formula; space group; functional; ωp [eV]; rms Fermi velocity ⟨v_F²⟩^(1/2) [×10⁵ m/s]; ρ0 × λ [×10⁻¹⁶ Ω m²]; min. plasma freq. [eV]; ħω_p (max) [eV]; best-axis ρλ [×10⁻¹⁶ Ω m²]
Ca2Au2Al; C2/m, No. 12; r2SCAN; 3.67; 4.36; 17.6; 2.76; 4.09; 14.4
ScMgPt2Al2; P-3m1, No. 164; r2SCAN; 5.78; 6.97; 10.8; 5.59; 5.87; 10.6
TiNb3Ga2; Cmmm, No. 65; r2SCAN; 3.64; 3.66; 14.8; 3.02; 3.99; 12.7
Ag3Au6Al; P2_1/m, No. 11; r2SCAN; 6.59; 10.3; 12.2; 6.09; 7.05; 10.6